Simulation summary

- Br2 Ga1 I1 (space group No. 12): vdW-DF heat of formation -1.0 eV per atom
- Lu3TlC (space group Pm-3m): rSCAN (remark: doubtful: it includes the strain energy of another functional's geometry) heat of formation -0.7 eV per atom
- Ba1 Bi2 (space group No. 12): BLYP heat of formation -0.6 eV per atom
- RbNa5As2 (space group Immm): HSE06 heat of formation -0.4 eV per atom
- Hf2 Mg1 Ni9 (space group No. 123): PBEsol heat of formation -0.4 eV per atom
- YPd2P2 (space group P4/nmm): HSE06 (remark: doubtful: it includes the strain energy of another functional's geometry) heat of formation -1.0 eV per atom
- Ir3 O8 Sn1 (space group No. 71): TM (remark: doubtful: it includes the strain energy of another functional's geometry) heat of formation -1.0 eV per atom
- Ag1 In4 Y5 (space group No. 123): PBEsol heat of formation -0.5 eV per atom
- Ti2FeNi9 (space group P4/mmm): MACE-MPA-0 (machine-learned potential) heat of formation -0.3 eV per atom
- Mn2 Sc1 Zn4 (space group No. 139): MACE-MPA-0 (machine-learned potential) (remark: not the ground state) heat of formation -0.1 eV per atom
- In1 Rh1 (space group No. 12): r²SCAN heat of formation -0.4 eV per atom
- Ba1 O6 Pb4 Sr1 (space group No. 38): optB88-vdW (remark: doubtful: it includes the strain energy of another functional's geometry) heat of formation -1.8 eV per atom
- F6 Mg1 Na2 Zn1 (space group No. 146): PBEsol heat of formation -2.8 eV per atom
- Ag1 F6 Hf1 (space group No. 148): r²SCAN heat of formation -3.0 eV per atom
- Cl4 K1 La1 (space group No. 123): HSE06 heat of formation -2.5 eV per atom
- Ag6 Cd1 Ga1 (space group No. 123): PBEsol heat of formation 0.0 eV per atom
- Br5 Cl1 Cr1 Cs2 (space group No. 107), ferromagnetically ordered: r²SCAN heat of formation -1.5 eV per atom
- Cr7 Ir1 (space group No. 123): SevenNet-0 (machine-learned potential) heat of formation -0.1 eV per atom
- Cd1 Se1 Sn1 Te1 (space group No. 38): HSE06 (remark: doubtful: it includes the strain energy of another functional's geometry) heat of formation -0.3 eV per atom
- Ni2Ge (space group P63/mmc): MS2 (remark: doubtful: it includes the strain energy of another functional's geometry) heat of formation -0.3 eV per atom; vs measured: Ni2Ge (Pnma): formation enthalpy -0.3804 eV/atom
- Cr2Al (space group I4/mcm): r²SCAN heat of formation 0.5 eV per atom; vs measured: Cr2Al (C11, I4/mmm): formation enthalpy -32.7 kJ/mol, or -0.113 eV/atom
- La2 N2 Se2 Ti1 (space group No. 139): PBEsol heat of formation -1.9 eV per atom
- Ga1 Mn1 O3 (space group No. 194): r²SCAN heat of formation -2.0 eV per atom
- Al2 Ba1 O6 Zr1 (space group No. 123): MACE-MPA-0 (machine-learned potential) heat of formation -3.0 eV per atom